{"formula": "bare W(110) slab", "case": "reaction Hf(NMe2)4 → C8H23HfN4* + H* (by C-H scission; Hf(NMe2)4 = tetrakis(dimethylamido)hafnium) at a full inhibitor layer of aniline (bound by aniline → C6H6N* + ½ H2; 2.7 per nm²), less one molecule per cell,, cell footprint 1.48 nm²", "xc": "r2SCAN+rVV10", "remark": "not checked against measurements", "TS energy relative to separated reactants [eV]": -0.40, "activation energy from the adsorbed state [eV]": 0.67, "TS energy on the inhibited surface relative to that on the uninhibited surface, each at its best site [eV]": 3.21, "ΔE_rxn (separated reactants → adsorbed products) [eV]": -1.73}
{"formula": "0.25 ML O(hcp)/Ru(0001) in the (2×2) phase", "case": "reaction [C6H6N]H* + Ru(EtCp)2 → [C6H6N]Ru(EtCp)* + EtCpH (Ru(EtCp)2 = bis(ethylcyclopentadienyl)ruthenium) at a full inhibitor layer of aniline (bound by aniline → C6H6N* + ½ H2; 4.0 per nm²), less one molecule per cell,, cell footprint 1.76 nm²", "xc": "rev-vdW-DF2//r2SCAN+rVV10", "remark": "not checked against measurements", "TS energy relative to separated reactants [eV]": 1.67, "activation energy from the adsorbed state [eV]": 2.32, "ΔE_rxn (separated reactants → adsorbed products) [eV]": 1.02, "reaction energy between isolated reactants and isolated products [eV]": 1.58}
{"formula": "pristine TiN(100)", "case": "reaction [C5H7O2]* + Mo(CO)6 → [C5H7O2]Mo(CO)5* + CO at a full inhibitor layer of acetylacetone (enol) (bound by Hacac → C5H7O2* + ½ H2; 3.4 per nm²), less one molecule per cell,, cell footprint 1.78 nm²", "xc": "optB88-vdW//r2SCAN+rVV10", "remark": "not checked against measurements; from a constrained structure, not a true saddle", "TS energy relative to separated reactants [eV]": 1.82, "activation energy from the adsorbed state [eV]": 2.35}
{"formula": "bare Cu(111) slab", "case": "reaction HfCpCl3 → Hf(C5H5)Cl2* + Cl* (HfCpCl3 = trichloro(cyclopentadienyl)hafnium) at a full inhibitor layer of acetic acid (bound by AcOH → C2H3O2* + ½ H2; 6.7 per nm²), less one molecule per cell,, cell footprint 1.48 nm²", "xc": "r2SCAN+rVV10", "remark": "not checked against measurements; the inhibitors move aside, over an unknown barrier; the top may be a constrained point on the way into the layer", "TS energy relative to separated reactants [eV]": -0.92, "TS energy on the inhibited surface relative to that on the uninhibited surface, each at its best site [eV]": 0.17}
{"formula": "amorphous HfO2 with 6.7 OH per nm²", "case": "reaction [C7H17NO2Si]H* + Hf(NMe2)4 → [C7H17NO2Si]Hf(NMe2)3* + HNMe2 (Hf(NMe2)4 = tetrakis(dimethylamido)hafnium) at a full inhibitor layer of (3-aminopropyl)triethoxysilane (bound by APTES + H* → SiC7H18NO2* + C2H6O; 1.7 per nm²), 1.19 nm² cell", "xc": "rev-vdW-DF2//r2SCAN+rVV10", "remark": "not checked against measurements; one patch of a glass that a learned potential made", "TS energy relative to separated reactants [eV]": -0.06, "activation energy from the adsorbed state [eV]": 0.73, "ΔE_rxn (separated reactants → adsorbed products) [eV]": -0.63, "reaction energy between isolated reactants and isolated products [eV]": -0.19}
{"formula": "amorphous SiO2 with 4.1 OH per nm²", "case": "reaction O-H* + NiCp2 → O-Ni(C5H5)* + CpH (NiCp2 = bis(cyclopentadienyl)nickel) at a full inhibitor layer of (dimethylamino)trimethylsilane (bound by SiMe3(NMe2) + H* → SiC3H9* + C2H7N; 2.8 per nm²), 1.45 nm² cell", "xc": "rev-vdW-DF2//r2SCAN+rVV10", "remark": "not checked against measurements; one patch of a glass that a learned potential made; the slab has a lower form", "TS energy relative to separated reactants [eV]": 2.46, "activation energy from the adsorbed state [eV]": 2.94, "TS energy on the inhibited surface relative to that on the uninhibited surface, each at its best site [eV]": 2.18, "ΔE_rxn (separated reactants → adsorbed products) [eV]": 1.61, "reaction energy between isolated reactants and isolated products [eV]": 1.26}